Calculated properties

r2SCAN meta-GGA predicts that the (1 1 0) surface plane of ZnAl₂Se₂S₂ (C2) (remark: may be polar) has a surface energy σ of 0.56 J m-2.
diffusion Monte Carlo on cohesion (with LDA's fixed nodes) predicts that NaH5P2O6 (Cc) has a diffusion Monte Carlo cohesive energy of 4.16 eV per atom.
r2SCAN meta-GGA predicts that CsCrV₂O₇ (P2/c) has a crystal density of 4.53 g/cc, an energy above the lowest-energy combination of other phases of 15 meV per atom and an energy of cohesion of 5.55 eV per atom.
r2SCAN meta-GGA predicts that Sr2TcO4 (I4/mmm) has a net magnetic moment μ of 0.00 Bohr magnetons per atom.
HSE06 hybrid DFT predicts that LiCdFeF6 (P-31c) has a computed minimum direct band gap of 5.25 eV, a crystal density of 4.35 g/cc and an energy above the lowest-energy combination of other phases of -13 meV per atom.
r2SCAN meta-GGA predicts that Ni3Ga (Pm-3m) has an elastic shear modulus of 91 GPa and a Young modulus of 237 GPa.
diffusion Monte Carlo on cohesion (with LDA's fixed nodes, against r2SCAN+rVV10) predicts that SbAsSe₃ (P2₁/c) has a ΔE_coh (DMC − DFT) of -0.16 eV per atom.
r2SCAN meta-GGA predicts that Sr₂YSbO₆ (P2₁/c) has a crystal density of 5.69 g/cc, an energy above the lowest-energy combination of other phases of -72 meV per atom and an energy of cohesion of 5.67 eV per atom.
PBEsol, with HSE06's band energies predicts that chalcopyrite CdSnP₂ (I4̄2d) (carriers: electrons) has a μ_e (best axis, full e–ph matrix elements) of 6500 cm² V⁻¹ s⁻¹, a μ_n in the basal plane of a hexagonal, trigonal or tetragonal structure of 5600 cm² V⁻¹ s⁻¹, a c-axis electron mobility (tetragonal, trigonal or hexagonal) of 6500 cm² V⁻¹ s⁻¹, an electron weighted mobility μ_w (mobility × DOS mass^(3/2)) of 150 cm² V⁻¹ s⁻¹, an electron momentum relaxation time of 310 fs and a magnitude of the Seebeck coefficient at an electron concentration of 10¹⁸ cm⁻³ in that model of 150 μV/K.
HSE06 hybrid DFT predicts that Ga₂GeO₅ (Pnnm) has a computed minimum direct band gap of 4.50 eV, a crystal density of 4.92 g/cc and an energy above the lowest-energy combination of other phases of -4 meV per atom. As measured, Ga2GeO5 (Pnnm) has a density of 4.98 g/cm³.
r2SCAN meta-GGA gives the (112̄0) surface plane of Ti₃Te₄ (P6₃/m) a WF of 4.70 eV.
r2SCAN+D4 predicts that C₆H₄P₄N₂F₈ (P1̄) has a bulk modulus of 8 GPa.
r2SCAN meta-GGA gives the (1 1 1) surface plane of η-W₃Co₃N a surface energy σ of 2.68 J m-2.
r2SCAN+rVV10 predicts that RbV5Se8 (C2/m) has a crystal density of 5.47 g/cc, an energy above the lowest-energy combination of other phases of -3 meV per atom, an energy of cohesion of 4.44 eV per atom and a density of states at the Fermi energy of 0.21 per eV per atom.
r2SCAN meta-GGA predicts that LiScSe₂ (R3̄m) has a net magnetic moment μ of 0.00 Bohr magnetons per atom.
r2SCAN meta-GGA predicts that TiNiGe (Pnma) has an average volume per atom of 13.7 Å³ per atom.